DFT results

Q: What does r²SCAN+U+rVV10 give for monoclinic Fe3Na2O6 (C2/m)?
A: The mass density is 4.12 g/cm3 and the decomposition energy (negative if stable) is 55 meV/atom.

Task: estimate the PBE0 result for quartz-type boron phosphate (P3_121).
Answer: electronic band gap at the PBE0 level 10.12 eV

Q: What does HSE give for orthorhombic potassium cuprate(III) (KCuO2) (Cmcm)?
A: The calculated band gap Eg is 2.98 eV.

Task: estimate the r²SCAN result for rhombohedral AlLa3 (R-3m).
Answer: cell volume per atom 31.0 Å3/atom